According to r²SCAN+rVV10, the etch step (*N)SiF3 + CF4(g) → *N(CF3) + SiF4(g) (CF4 breaking the last Si-N back bond; once the site has reacted with 2 HF; the site also has a dative bond) on β-Si3N4(0001) with 6.0 NH2 and 6.0 NH per nm² (1.50 nm² cell) (remark: the reference surface relaxed to a lower form) has a length of the new N-C bond in the product of 1.38 Å.